Computed values

Formula  Symmetry  Case  Functional  Remark  Result
AgC2O2  P21/c  -  r²SCAN+rVV10  -  D_calc 4.61 g cm⁻³; formation energy with respect to competing phases 432 meV per atom; E_coh 5.26 eV/atom
Tb6ThSe8  Fm-3m  -  r²SCAN  4f levels left out  theoretical band gap 0.0 eV
Rb2GdScO4  Pbcn  -  r²SCAN+rVV10  -  D_calc 5.70 g cm⁻³; formation energy with respect to competing phases 19 meV per atom; E_coh 5.64 eV/atom
ScVN  P4/nmm  (110) surface  r²SCAN  -  surface formation energy 1.7 J m-2
GeSiO4  P21  -  HSE  -  theoretical band gap 6.2 eV
Mo5P6  P-62m  -  r²SCAN  -  average volume per atom 15 Å^3/atom
NiAu7In  Cm  -  r²SCAN  -  average volume per atom 17 Å^3/atom
MoSeS  Pmma  -  r²SCAN  -  magnetization M 0.0 Bohr magnetons per atom
BaCuSeF  P4/nmm  (102) surface  RPBE  -  RPBE adsorption energy of H 0.82 eV
Nd4O5Se  P-3m1  -  r²SCAN  -  average volume per atom 17 Å^3/atom
B2Se3  Cc  (13-3) surface  r²SCAN  -  surface formation energy 0.3 J m-2
As2Te2Se  R-3m  (0001) surface  r²SCAN+rVV10  -  E_vac − E_CBM (semilocal DFT) 4.24 eV; VBM depth below vacuum (semi-local functional) 4.77 eV
Ca4IrO6  R-3c  -  r²SCAN  -  bulk modulus B 121 GPa
Ba2MgGe2  P4/mbm  -  r²SCANh  -  average volume per atom 31 Å^3/atom
LaTc4Ge2  Cmmm  -  r²SCAN  -  formation energy -0.5 eV/atom
Sr3PdO4  Pmm2  -  r²SCAN  -  modulus of elasticity in shear 55 GPa; E 140 GPa
MgSc8In22TcS48  R3  -  r²SCAN  the magnetic order is undecided  magnetization M 0.0 Bohr magnetons per atom
CuAu6Al2  Fmmm  -  r²SCAN  -  average volume per atom 16 Å^3/atom
LiHgSi3B3O12  P-1  (001) surface, on: cation  r²SCAN  -  cation-site NH3 adsorption energy -1.40 eV
Bi3InS6  R3m  -  r²SCAN+rVV10  -  magnetization M 0.0 Bohr magnetons per atom
TiMnSi  P-62m  -  r²SCAN  -  D_calc 5.08 g cm⁻³; formation energy with respect to competing phases -92 meV per atom; E_coh 4.86 eV/atom; density of states at the Fermi level 0.44 per eV per atom
Mg13Ni4VO18  C2/m  -  r²SCAN+U  -  magnetization M 0.0 Bohr magnetons per atom
Y4GaTe3  P63/mmc  -  r²SCAN  -  modulus of elasticity in shear 27 GPa; E 71 GPa
Li5Ag5Sc6In4O20  C2/m  -  DD-RSH-CAM with spin-orbit coupling  -  theoretical energy by which the lowest direct gap exceeds the band gap with the DD-RSH-CAM functional 0.02 eV